crystal  space group  system  functional  remark  result
SrZn2InGa  I4mm  (100) surface, 8.8 Å film  HSE06  -  average DOS within approximately ±0.2 eV of the Fermi level 0.378 states/eV per atom
orthorhombic Cu2NiSc3  Cmmm, no. 65  -  r2SCAN+rVV10  -  average DOS within approximately ±0.2 eV of the Fermi level 0.649 states/eV per atom
orthorhombic Al5Co2NiRu2 (010) surface  Amm2, no. 38  4.1 Å thick layer  PBEsol  -  average DOS within approximately ±0.2 eV of the Fermi level 0.966 states/eV per atom; spin polarization around the Fermi energy -22.82 %; highest spin moment of any atom 1.297 μ_B
monoclinic Ca2Sr5 (001) surface  C2/c, no. 15  10.6 Å thick layer  SOGGA  doubtful  average DOS within approximately ±0.2 eV of the Fermi level 1.523 states/eV per atom
cubic NNi6Pd2 (111) surface  Fm-3m, no. 225  4.2 Å thick layer  BLYP  doubtful  average DOS within approximately ±0.2 eV of the Fermi level 1.508 states/eV per atom
tetragonal Au2GaLaZn  I-4m2, no. 119  -  HSE06  -  average DOS within approximately ±0.2 eV of the Fermi level 0.533 states/eV per atom
Fe4Rh5Cu  P4/mmm  (101) surface, 11.7 Å film  HISS  -  average DOS within approximately ±0.2 eV of the Fermi level 0.179 states/eV per atom; spin polarization around the Fermi energy -1.88 %; highest spin moment of any atom 3.736 μ_B
tetragonal SnTi3 (100) surface  I4/mmm, no. 139  8.0 Å thick layer  LDA  -  average DOS within approximately ±0.2 eV of the Fermi level 1.255 states/eV per atom
tetragonal Cu2PdY3 (110) surface  P4/mmm, no. 123  9.7 Å thick layer  WC  -  average DOS within approximately ±0.2 eV of the Fermi level 0.858 states/eV per atom
Sb4Se3Te3  Immm  (010) surface, 12.1 Å film  PBEsol  -  average DOS within approximately ±0.2 eV of the Fermi level 0.556 states/eV per atom
hexagonal Mg2Rh  P-62m, no. 189  -  HSEsol  -  average DOS within approximately ±0.2 eV of the Fermi level 0.267 states/eV per atom
tetragonal SSb4Sc5  I4/mmm, no. 139  -  HSEsol  -  average DOS within approximately ±0.2 eV of the Fermi level 0.211 states/eV per atom